Calculations on a substitutional Rh impurity at the In site (RhIn) in orthorhombic InLaO3 (Pnma, #62) (1 in every 8 substituted) with r²SCAN yield an energy of substitution of 2.23 eV.

With r²SCAN, we obtain for a substitutional Pt impurity at the Ir site (PtIr) in Ir2Ni8Zn (C2/m, #12) (1 in every 6 substituted) an energy of substitution of -0.07 eV.